r2SCAN+SOC run on NP-LaPdSn, (001) face, thickness t = 15.8 Å finished: mean density of states in a window of roughly ±0.2 eV centred on EF = 0.583 states/eV per atom
v2-sregTM run on Li2PtAl (space group F-43m), (110) surface, 10.6 Å film finished: mean density of states in a window of roughly ±0.2 eV centred on EF = 0.350 states/eV per atom
TM run on WMo2ReSe8 (space group Pm), atomically thin sheet, 1-layer finished: mean density of states in a window of roughly ±0.2 eV centred on EF = 0.407 states/eV per atom
PBEsol+SOC run on Mg2MnNi3 (space group P63/mmc), (10-10) surface, 4.2 Å film finished: mean density of states in a window of roughly ±0.2 eV centred on EF = 0.814 states/eV per atom, maximum local spin moment = 3.105 Bohr magnetons, maximum absolute site-resolved orbital moment m_orb = 0.029 Bohr magnetons
DFT-HSE06 run on Ta3W2Mo, (100) surface slab, film thickness ~8 Å, plane indexed on the ordered lattice finished: mean density of states in a window of roughly ±0.2 eV centred on EF = 0.665 states/eV per atom
DFT-PBEsol run on HfAu2Zn, (110) film, about 9 Å thick, with Zr for the outermost Hf finished: mean density of states in a window of roughly ±0.2 eV centred on EF = 0.631 states/eV per atom
WC run on Ru2PtGa3 (space group Cmmm) finished: mean density of states in a window of roughly ±0.2 eV centred on EF = 0.239 states/eV per atom
DFT (LDA) run on Ti2O3, (11-20) film, about 8 Å thick, with Se for the outermost O finished: mean density of states in a window of roughly ±0.2 eV centred on EF = 0.543 states/eV per atom